Simulation summary

crystal	system	functional	remark	result
polar orthorhombic (Pca21) ZrO2 with Sc on 3.12% of the cation sites and Ta on 3.12% of the cation sites	stress-free, one quasi-random Zr30ScTaO64 cell, single domain, axis 1 the long one and 3 along the polarization as counted from fluorite	PBEsol	not checked against measurements	piezoelectric constant d33 -2.4 pm/V; piezoelectric constant d31 -2.6 pm/V; piezoelectric constant d32 -3.0 pm/V; piezoelectric constant d15 -3.3 pm/V; piezoelectric constant d24 9.5 pm/V; piezoelectric constant d33,f of a clamped film (along c) -4.25 pm/V
polar o-ZrO2 with 3.12% of the cations replaced by Si	σ = 0, Zr31SiO64 SQS (one configuration), monodomain, direction 1 = longest axis, direction 3 = +P defined from the fluorite structure	PBEsol	not checked against measurements	piezoelectric constant d33 -2.6 pm/V; piezoelectric constant d31 -3.9 pm/V; piezoelectric constant d32 -3.2 pm/V; piezoelectric constant d15 -5.3 pm/V; piezoelectric constant d24 18.4 pm/V; piezoelectric constant d33,f of a clamped film (along c) -4.58 pm/V
Hf0.5Zr0.5O2 in the polar orthorhombic phase (space group Pca2_1, No. 29) with uncompensated V_O on 1.56% of O sites	σ = 0, Hf16Zr16O63 SQS (one configuration), monodomain, direction 1 = longest axis, direction 3 = +P defined from the fluorite structure	LDA	not checked against measurements	piezoelectric constant d33 -3.9 pm/V; piezoelectric constant d31 -0.7 pm/V; piezoelectric constant d32 -2.2 pm/V; piezoelectric constant d15 -1.6 pm/V; piezoelectric constant d24 8.1 pm/V; piezoelectric constant d33,f of a clamped film (along c) -4.93 pm/V
wurtzite-type ZnO with lithium substituted on 16.7% and indium on 16.7% of the cation sites	zero stress, single Zn32Li8In8O48 SQS, monodomain state	r2SCAN	the same calculation in r2SCAN+rVV10 missed its lab check	piezoelectric constant d33 39.7 pm/V; piezoelectric constant d31 -16.1 pm/V; piezoelectric constant d15 -14.5 pm/V; piezoelectric constant d33,f of a clamped film (along c) 16.88 pm/V